Simulation summary

cubic ZnAg₂Mg (1 1 1) (Fm3̄m), terminated by a half-occupied layer of Ag over Zn and, on the other side, terminated by a half-occupied layer of Ag over Mg by r2SCAN meta-GGA => averaged surface energy E_surf 1.11 J m⁻², isotropic part of the mean tensile surface stress 1.1 N/m
tetragonal GaMnTi₂ (0 0 1) (P4/mmm), terminated by Ti over Mn and, on the other side, terminated by Ga over Ti by r2SCAN meta-GGA => averaged surface energy E_surf 1.90 J m⁻², isotropic part of the mean tensile surface stress 2.8 N/m
monoclinic Mo₃Dy₂Si₄ (0 0 1) (P2₁/c), terminated by Mo over Dy and, on the other side, terminated by Dy over 2 Si by r2SCAN meta-GGA => averaged surface energy E_surf 2.22 J m⁻², isotropic part of the mean tensile surface stress 2.2 N/m
orthorhombic RhCo₂YSi₂ (1 1 0) (Imma), terminated by Co over Y and, on the other side, terminated by Si over Rh by r2SCAN meta-GGA => averaged surface energy E_surf 2.38 J m⁻², isotropic part of the mean tensile surface stress 1.5 N/m